Compound & Symmetry & Functional & Result \\
\hline
lithium barium gold oxide LiBa$_{2}$AuO$_{4}$ & P4/mmm & r²SCAN & D$_{calc}$ 7.04 g/cc; energy above the lowest-energy combination of other phases 12 meV per atom; cohesive energy (E$_{coh}$) 4.55 eV per atom \\
ScSI & Pmmn & vdW-DF-cx & theoretical electronic band gap 1.52 eV \\